{"compound": "amorphous SiO2 with 4.1 OH per nm²", "system": "trichloro(cyclopentadienyl)hafnium adsorbed on a full inhibitor layer of (dimethylamino)trimethylsilane (bound by SiMe3(NMe2) + H* → SiC3H9* + C2H7N; 2.8 per nm²), 1.45 nm² cell, gas at 10 Pa", "method": "transition-state theory on ωB97M-V//r2SCAN+rVV10", "remark": "not checked against measurements; one patch of a glass that a learned potential made; the slab has a lower form; with estimated vibrations", "log10 of the equilibrium fractional coverage by the intact molecule, ignoring reactions (250 °C)": -8.2}
{"compound": "bare Ru(0001)", "system": "tricarbonyl(trimethylenemethane)ruthenium adsorbed on a full inhibitor layer of benzenethiol (bound by PhSH → C6H5* + S* + ½ H2; 1.9 per nm²), less one molecule per cell,, 1.57 nm² cell, gas at 10 Pa", "method": "transition-state theory on rev-vdW-DF2//r2SCAN+rVV10", "remark": "not checked against measurements; with estimated vibrations", "log10 of the equilibrium fractional coverage by the intact molecule, ignoring reactions (250 °C)": 0.0}